Simulation summary

RPBE gives diffusion of the interstitial C along the Σ5 (310)[001] symmetric tilt grain boundary in CsCl-type NiAl (remark: not checked against measurements) an energy of the defect at the boundary minus that of the same defect in bulk NiAl of -1.57 eV. r²SCAN predicts that diffusion of the Al vacancy along the coincidence interface of NiAl(110) with Si-terminated 3C-SiC(111) (matched at 10:14 surface cells, rotated by 10.9°, SiC strained by 1.4% and -0.6%) (remark: this method missed its lab check; an idealized interface) has an energy of the defect at the boundary minus that of the same defect in bulk NiAl of -0.56 eV. RPBE gives diffusion of the Ni vacancy along the coincidence interface of NiAl(110) with bcc Ta(110) (near-coincidence match 2:3, rotated through 0°, Ta layer strained in plane by 0.1% and 0.1%) (remark: the same calculation in r2SCAN missed its lab check; an idealized interface) an energy of the defect at the boundary minus that of the same defect in bulk NiAl of 0.02 eV. GGA-PBEsol gives diffusion of the Al vacancy along the metastable form of the coincidence interface of NiAl(110) with N-terminated wurtzite AlN(000-1) (commensurate 8:11 interface supercell, rotated 12.4°, AlN strained 3.7%/-2.7%) (remark: the same calculation in r2SCAN missed its lab check; an idealized interface; the clean interface may be only metastable) an energy of the defect at the boundary minus that of the same defect in bulk NiAl of -1.34 eV.